Computed values

Crystal  System  Theory  Remark  Cu 2p3/2 core-level binding energy (CLBE, Fermi-level reference, aligned to one measured peak) [eV]  Cu 2p3/2 binding energy shift relative to the substrate peak [eV]
clean Cu(110) surface  surface Cu atom (bonded to 7 Cu, and to C of the adsorbate; 0.1 Å above the adsorbate-free surface's top heavy atom; Cu-Cu 2.48 to 2.53 Å, Cu-adsorbate C 1.82 Å) beside the adsorbed product of the step CoCp(CO)2 → Co(C5H5)(CO)* + CO*, coverage 0.93 per nm²  PBEsol ΔSCF on r²SCAN+rVV10 geometries  its lab check passed, but had no case like this; the product may have lower forms  933.34  0.53